DFT results

DFT-PBE run on ZrTa2W2Cr (space group C2/m) finished: ΔEf = 0.14 eV/atom
DFT-PBE run on Cs₃Cl₂Br (space group No. 71), -2.4% uniaxial deformation along [100] (remark: doubtful) finished: harmonic average of the effective mass of holes over crystal directions = 1.962 m0
DFT-PBEsol run on Fe2Co2Ni (space group I4mm), +3.6% shear strain between [110] and [001] finished: total magnetic moment per atom = 1.83 Bohr magnetons per atom
DFT-PBEsol run on Ru₃Sb₄ (space group No. 12) finished: shortest Sb–neighbor distance in the first coordination shell = 2.584 angstrom, largest Sb–ligand distance in the first coordination shell = 2.790 angstrom
DFT-PBEsol run on Ag₂CuSn (space group No. 11), -2.25% equibiaxial strain in (010) finished: calculated E_gap = 0.00 eV
PET-MAD-S 1.6 (machine-learned potential) run on RbLaAl2Ge2 (space group Pmm2) finished: V/N = 26.0 A^3/atom
SCAN run on Al₂SiO₅ (space group No. 15) (remark: doubtful: it includes the strain energy of another functional's geometry) finished: ΔEf = -3.23 eV/atom [measured: Al2SiO5 (sillimanite, Pnma): formation enthalpy = -2585.8 kJ/mol (298.15 K)]
AM05 run on Fe₄C (space group No. 215) (remark: doubtful: it includes the strain energy of another functional's geometry) finished: ΔEf = 0.56 eV/atom